According to r2SCAN, TiSn2O4 (P21/c) has an E_f of -2.18 eV/atom.
According to r2SCAN, PbHgF₆ (Amm2) has an E_f of -1.82 eV/atom.
According to r2SCAN, lithium beryllium phosphate (I4̄) has an E_f of -2.68 eV/atom.
According to r2SCAN, barium selenate (Cmcm) has an E_f of -1.84 eV/atom. Measurements on BaSeO4 (Pnma) find a formation enthalpy of -280 kcal/mol (298 K).
According to r2SCAN, SiN₂H₂ (I4̄2d) has an E_f of -0.79 eV/atom.
According to r2SCAN, Nb₄TcSi (P4/mcc) has an E_f of -0.23 eV/atom.
According to r²SCAN+rVV10, CaNb₂N₄ (Pc) has an E_f of -1.26 eV/atom.
According to r2SCAN, Li5PSe (P4/mmm) has an E_f of -1.01 eV/atom.
According to r2SCAN, CsUSbO₆ (Imma) has an E_f of -2.49 eV/atom.
According to r2SCAN, La₂NiCu₃ (Pmm2) has an E_f of -0.21 eV/atom.
According to r²SCAN+rVV10, SrEuMgH₆ (P3m1) has an E_f of -0.56 eV/atom.
At the r²SCAN+U level, MnFeO2(OH)2 (Fdd2) shows an E_f of -1.56 eV/atom.
At the LAK level, ST12 elemental silicon shows an E_f of 0.28 eV/atom.
At the r2SCAN level, Lu₂PtS₄ (Cmmm) shows an E_f of -1.66 eV/atom.
According to PBE, neodymium monosulfide (Fm3̄m) has an E_f of -2.03 eV/atom. As measured, it has a formation enthalpy of -111 kcal/mol (298 K).
At the HSE06 level, VTcF₆ (R3̄) shows an E_f of -2.77 eV/atom.